First-principles data

Ga2B4As3Sb3 [P3m1], neutral arsenic vacancy (next to 1 B), 36-site supercell by r²SCAN → max. atomic spin moment ms 0.323 Bohr magnetons
Al3Ga2CuY3 [P31m] by r²SCAN → length of lattice vector a 6.947 Å, c 4.252 Å